1. underdense amorphous InGaZnO₄ of density 4.75 g/cm³, H atom (of a hydroxyl; nearest O at 1.002 and 1.59 Å; its O has Ga at 1.88 Å (which has 4 O), In at 2.14 Å (5 O)) at interstitial H (charge -1; as a hydroxyl; nearest metals Ga at 2.4 Å, Zn at 2.7 Å, In at 2.7 Å, In at 2.9 Å and Ga at 2.9 Å): HSE06 on r2SCAN geometries (remark: such values missed their lab check, which had only other elements; a learned potential made the glass; it may ionize in a larger cell; metals trap two of the electrons, and in HSE06 such forms are almost never as stable as charge +1) ²H quadrupolar coupling constant (C_Q) 0.184 MHz, ηQ 0.13